r2SCAN gives the Ni1 O4 W1(001) surface in P2/c (7.4 Å thick film) a net magnetization of 0.33 μB per atom.
PBE gives the Al2 Co1 Cu1 Ru2(100) surface in Cmmm (6.2 Å thick film) a net magnetization of 0.34 μB per atom.